When AlGeTe3 (space group P-31m, No. 162) is calculated with r2SCAN+rVV10, the density is 5.37 g/cm³, the energy above competing phases is -2 meV/atom and the cohesive energy is 3.36 eV/atom.

When SrMgAg2 (space group P63/mmc, No. 194) is calculated with r2SCAN, the density is 5.21 g/cm³, the energy above competing phases is 17 meV/atom, the cohesive energy is 2.54 eV/atom and the states at Fermi level is 0.45 per eV per atom.

When Gd3Os (space group Pnma, No. 62) is calculated with r2SCAN, the density is 10.06 g/cm³, the energy above competing phases is -7 meV/atom and the states at Fermi level is 0.68 per eV per atom.

When AuAs2 (space group Pa-3, No. 205) is calculated with r2SCAN, the density is 9.42 g/cm³, the energy above competing phases is 44 meV/atom, the cohesive energy is 3.03 eV/atom and the states at Fermi level is 0.45 per eV per atom.